binary-encounter-Bethe (BEB) theory on G0W0 levels//ωB97X-D3(BJ) predicts that gaseous AlMe(PH3) (name: methyl(phosphine)aluminium) (remark: not checked against measurements) has a Maxwellian-averaged ionization rate coefficient at an electron temperature of 2 eV of 1.4e-15 m³/s, a Maxwellian-averaged ionization rate coefficient at an electron temperature of 3 eV of 6.9e-15 m³/s, a Maxwellian-averaged ionization rate coefficient at an electron temperature of 5 eV of 3.1e-14 m³/s and a Maxwellian-averaged ionization rate coefficient at an electron temperature of 10 eV of 1.2e-13 m³/s.
binary-encounter-Bethe (BEB) theory on Hartree-Fock orbitals with an ωB97M-V threshold gives gaseous GaMeBr2 (name: dibromo(methyl)gallium) (remark: not checked against measurements) a Maxwellian-averaged ionization rate coefficient at an electron temperature of 2 eV of 3.4e-16 m³/s.
binary-encounter-Bethe (BEB) theory on Hartree-Fock orbitals with an ωB97M-V threshold predicts that gaseous Hf(MeCp) (name: (methylcyclopentadienyl)hafnium) (remark: not checked against measurements; its ionization threshold is unsure) has a Maxwellian-averaged ionization rate coefficient at an electron temperature of 2 eV of 4.2e-15 m³/s and a Maxwellian-averaged ionization rate coefficient at an electron temperature of 3 eV of 1.6e-14 m³/s.
binary-encounter-Bethe (BEB) theory on G0W0 levels//ωB97X-D3(BJ) gives gaseous RuH(iPr-amd)(CO)2 (name: dicarbonyl(N,N'-diisopropylacetamidinato)hydridoruthenium) (remark: not checked against measurements) a Maxwellian-averaged ionization rate coefficient at an electron temperature of 2 eV of 1.3e-15 m³/s, a Maxwellian-averaged ionization rate coefficient at an electron temperature of 3 eV of 9.1e-15 m³/s, a Maxwellian-averaged ionization rate coefficient at an electron temperature of 5 eV of 5.5e-14 m³/s and a Maxwellian-averaged ionization rate coefficient at an electron temperature of 10 eV of 2.8e-13 m³/s.
binary-encounter-Bethe (BEB) theory on G0W0 levels//ωB97X-D3(BJ) gives gaseous ZrH2F (name: fluorodihydridozirconium) (remark: not checked against measurements) a Maxwellian-averaged ionization rate coefficient at an electron temperature of 2 eV of 4.4e-16 m³/s, a Maxwellian-averaged ionization rate coefficient at an electron temperature of 3 eV of 2.7e-15 m³/s, a Maxwellian-averaged ionization rate coefficient at an electron temperature of 5 eV of 1.4e-14 m³/s and a Maxwellian-averaged ionization rate coefficient at an electron temperature of 10 eV of 6.1e-14 m³/s.
binary-encounter-Bethe (BEB) theory on G0W0 levels//ωB97X-D3(BJ) gives gaseous HfCl2(OH)2 (name: dichlorodihydroxohafnium) (remark: not checked against measurements) a Maxwellian-averaged ionization rate coefficient at an electron temperature of 2 eV of 2.5e-16 m³/s, a Maxwellian-averaged ionization rate coefficient at an electron temperature of 3 eV of 2.5e-15 m³/s, a Maxwellian-averaged ionization rate coefficient at an electron temperature of 5 eV of 1.8e-14 m³/s and a Maxwellian-averaged ionization rate coefficient at an electron temperature of 10 eV of 1e-13 m³/s.
binary-encounter-Bethe (BEB) theory on G0W0 levels//ωB97X-D3(BJ) predicts that gaseous MgH (name: magnesium monohydride) (remark: not checked against measurements) has a Maxwellian-averaged ionization rate coefficient at an electron temperature of 2 eV of 1e-15 m³/s, a Maxwellian-averaged ionization rate coefficient at an electron temperature of 3 eV of 4.7e-15 m³/s, a Maxwellian-averaged ionization rate coefficient at an electron temperature of 5 eV of 1.8e-14 m³/s and a Maxwellian-averaged ionization rate coefficient at an electron temperature of 10 eV of 5.8e-14 m³/s.
binary-encounter-Bethe (BEB) theory on G0W0 levels//ωB97X-D3(BJ) predicts that gaseous ScI2(OH) (name: hydroxodiiodoscandium) (remark: not checked against measurements) has a Maxwellian-averaged ionization rate coefficient at an electron temperature of 2 eV of 9.4e-16 m³/s, a Maxwellian-averaged ionization rate coefficient at an electron temperature of 3 eV of 6.7e-15 m³/s, a Maxwellian-averaged ionization rate coefficient at an electron temperature of 5 eV of 3.6e-14 m³/s and a Maxwellian-averaged ionization rate coefficient at an electron temperature of 10 eV of 1.5e-13 m³/s.
binary-encounter-Bethe (BEB) theory on G0W0 levels//ωB97X-D3(BJ) gives gaseous Al(allyl)3 (name: tris(allyl)aluminium) (remark: not checked against measurements) a Maxwellian-averaged ionization rate coefficient at an electron temperature of 2 eV of 1.1e-15 m³/s, a Maxwellian-averaged ionization rate coefficient at an electron temperature of 3 eV of 7.4e-15 m³/s, a Maxwellian-averaged ionization rate coefficient at an electron temperature of 5 eV of 4.3e-14 m³/s and a Maxwellian-averaged ionization rate coefficient at an electron temperature of 10 eV of 2.1e-13 m³/s.
binary-encounter-Bethe (BEB) theory on G0W0 levels//ωB97X-D3(BJ) gives gaseous ZnHEt (name: ethylhydridozinc) (remark: not checked against measurements) a Maxwellian-averaged ionization rate coefficient at an electron temperature of 2 eV of 2.5e-16 m³/s, a Maxwellian-averaged ionization rate coefficient at an electron temperature of 3 eV of 2e-15 m³/s, a Maxwellian-averaged ionization rate coefficient at an electron temperature of 5 eV of 1.3e-14 m³/s and a Maxwellian-averaged ionization rate coefficient at an electron temperature of 10 eV of 6.7e-14 m³/s.
binary-encounter-Bethe (BEB) theory on G0W0 levels//ωB97X-D3(BJ) predicts that gaseous Mn(EtCp)(OH) (name: (ethylcyclopentadienyl)(hydroxo)manganese) (remark: not checked against measurements) has a Maxwellian-averaged ionization rate coefficient at an electron temperature of 2 eV of 8.1e-16 m³/s, a Maxwellian-averaged ionization rate coefficient at an electron temperature of 3 eV of 5.5e-15 m³/s, a Maxwellian-averaged ionization rate coefficient at an electron temperature of 5 eV of 3.2e-14 m³/s and a Maxwellian-averaged ionization rate coefficient at an electron temperature of 10 eV of 1.6e-13 m³/s.
binary-encounter-Bethe (BEB) theory on G0W0 levels//ωB97X-D3(BJ) gives gaseous RuEt (name: ethylruthenium) (remark: not checked against measurements; a species has a lower, rearranged form) a Maxwellian-averaged ionization rate coefficient at an electron temperature of 2 eV of 1.5e-15 m³/s, a Maxwellian-averaged ionization rate coefficient at an electron temperature of 3 eV of 7.7e-15 m³/s, a Maxwellian-averaged ionization rate coefficient at an electron temperature of 5 eV of 3.4e-14 m³/s and a Maxwellian-averaged ionization rate coefficient at an electron temperature of 10 eV of 1.3e-13 m³/s.
binary-encounter-Bethe (BEB) theory on G0W0 levels//ωB97X-D3(BJ) predicts that gaseous Hacnac (name: 4-methylamino-3-penten-2-one) (remark: not checked against measurements) has a Maxwellian-averaged ionization rate coefficient at an electron temperature of 2 eV of 6.7e-16 m³/s, a Maxwellian-averaged ionization rate coefficient at an electron temperature of 3 eV of 4.4e-15 m³/s, a Maxwellian-averaged ionization rate coefficient at an electron temperature of 5 eV of 2.6e-14 m³/s and a Maxwellian-averaged ionization rate coefficient at an electron temperature of 10 eV of 1.4e-13 m³/s.
binary-encounter-Bethe (BEB) theory on G0W0 levels//ωB97X-D3(BJ) predicts that gaseous Mo(NtBu)Me2 (name: (tert-butylimido)dimethylmolybdenum) (remark: not checked against measurements) has a Maxwellian-averaged ionization rate coefficient at an electron temperature of 2 eV of 1.1e-15 m³/s, a Maxwellian-averaged ionization rate coefficient at an electron temperature of 3 eV of 7.3e-15 m³/s, a Maxwellian-averaged ionization rate coefficient at an electron temperature of 5 eV of 4.2e-14 m³/s and a Maxwellian-averaged ionization rate coefficient at an electron temperature of 10 eV of 2e-13 m³/s.
binary-encounter-Bethe (BEB) theory on G0W0 levels//ωB97X-D3(BJ) gives gaseous RuFCl (name: chlorofluororuthenium) (remark: not checked against measurements) a Maxwellian-averaged ionization rate coefficient at an electron temperature of 2 eV of 1.9e-16 m³/s, a Maxwellian-averaged ionization rate coefficient at an electron temperature of 3 eV of 1.8e-15 m³/s, a Maxwellian-averaged ionization rate coefficient at an electron temperature of 5 eV of 1.2e-14 m³/s and a Maxwellian-averaged ionization rate coefficient at an electron temperature of 10 eV of 6.6e-14 m³/s.
binary-encounter-Bethe (BEB) theory on G0W0 levels//ωB97X-D3(BJ) gives gaseous LaCl3(NMe3) (name: trichloro(trimethylamine)lanthanum) (remark: not checked against measurements) a Maxwellian-averaged ionization rate coefficient at an electron temperature of 2 eV of 6.5e-16 m³/s, a Maxwellian-averaged ionization rate coefficient at an electron temperature of 3 eV of 5.7e-15 m³/s, a Maxwellian-averaged ionization rate coefficient at an electron temperature of 5 eV of 3.8e-14 m³/s and a Maxwellian-averaged ionization rate coefficient at an electron temperature of 10 eV of 1.9e-13 m³/s.
binary-encounter-Bethe (BEB) theory on G0W0 levels//ωB97X-D3(BJ) predicts that gaseous AsCl2Br (name: bromodichloroarsine) (remark: not checked against measurements) has a Maxwellian-averaged ionization rate coefficient at an electron temperature of 2 eV of 3.5e-16 m³/s, a Maxwellian-averaged ionization rate coefficient at an electron temperature of 3 eV of 3.2e-15 m³/s, a Maxwellian-averaged ionization rate coefficient at an electron temperature of 5 eV of 2.2e-14 m³/s and a Maxwellian-averaged ionization rate coefficient at an electron temperature of 10 eV of 1.1e-13 m³/s.
binary-encounter-Bethe (BEB) theory on G0W0 levels//ωB97X-D3(BJ) predicts that gaseous ScI2 (name: scandium diiodide) (remark: not checked against measurements) has a Maxwellian-averaged ionization rate coefficient at an electron temperature of 2 eV of 1.1e-15 m³/s, a Maxwellian-averaged ionization rate coefficient at an electron temperature of 3 eV of 7.5e-15 m³/s, a Maxwellian-averaged ionization rate coefficient at an electron temperature of 5 eV of 3.9e-14 m³/s and a Maxwellian-averaged ionization rate coefficient at an electron temperature of 10 eV of 1.5e-13 m³/s.
binary-encounter-Bethe (BEB) theory on G0W0 levels//ωB97X-D3(BJ) gives gaseous MoBr2(CO)2 (name: dibromodicarbonylmolybdenum) (remark: not checked against measurements) a Maxwellian-averaged ionization rate coefficient at an electron temperature of 2 eV of 7.3e-16 m³/s, a Maxwellian-averaged ionization rate coefficient at an electron temperature of 3 eV of 5.4e-15 m³/s, a Maxwellian-averaged ionization rate coefficient at an electron temperature of 5 eV of 3.2e-14 m³/s and a Maxwellian-averaged ionization rate coefficient at an electron temperature of 10 eV of 1.5e-13 m³/s.
binary-encounter-Bethe (BEB) theory on Hartree-Fock orbitals with an ωB97M-V threshold gives gaseous CoCp(CO)(NMe3) (name: carbonyl(cyclopentadienyl)(trimethylamine)cobalt) (remark: not checked against measurements; a ground state's spin is unsure) a Maxwellian-averaged ionization rate coefficient at an electron temperature of 2 eV of 1.5e-15 m³/s, a Maxwellian-averaged ionization rate coefficient at an electron temperature of 3 eV of 7.5e-15 m³/s, a Maxwellian-averaged ionization rate coefficient at an electron temperature of 5 eV of 3.6e-14 m³/s and a Maxwellian-averaged ionization rate coefficient at an electron temperature of 10 eV of 1.7e-13 m³/s.
binary-encounter-Bethe (BEB) theory on G0W0 levels//ωB97X-D3(BJ) predicts that gaseous Pt(MeCp)Me2 (name: dimethyl(methylcyclopentadienyl)platinum) (remark: not checked against measurements) has a Maxwellian-averaged ionization rate coefficient at an electron temperature of 2 eV of 1.5e-15 m³/s, a Maxwellian-averaged ionization rate coefficient at an electron temperature of 3 eV of 9.2e-15 m³/s, a Maxwellian-averaged ionization rate coefficient at an electron temperature of 5 eV of 5e-14 m³/s and a Maxwellian-averaged ionization rate coefficient at an electron temperature of 10 eV of 2.3e-13 m³/s.
binary-encounter-Bethe (BEB) theory on G0W0 levels//ωB97X-D3(BJ) predicts that gaseous GeMe2(OMe)2 (name: dimethoxydimethylgermane) (remark: not checked against measurements) has a Maxwellian-averaged ionization rate coefficient at an electron temperature of 2 eV of 3.3e-16 m³/s, a Maxwellian-averaged ionization rate coefficient at an electron temperature of 3 eV of 3.1e-15 m³/s, a Maxwellian-averaged ionization rate coefficient at an electron temperature of 5 eV of 2.2e-14 m³/s and a Maxwellian-averaged ionization rate coefficient at an electron temperature of 10 eV of 1.2e-13 m³/s.
binary-encounter-Bethe (BEB) theory on G0W0 levels//ωB97X-D3(BJ) predicts that gaseous Mg(SiMe3)Cl (name: chloro(trimethylsilyl)magnesium) (remark: not checked against measurements) has a Maxwellian-averaged ionization rate coefficient at an electron temperature of 2 eV of 7.4e-16 m³/s, a Maxwellian-averaged ionization rate coefficient at an electron temperature of 3 eV of 5.5e-15 m³/s, a Maxwellian-averaged ionization rate coefficient at an electron temperature of 5 eV of 3.3e-14 m³/s and a Maxwellian-averaged ionization rate coefficient at an electron temperature of 10 eV of 1.6e-13 m³/s.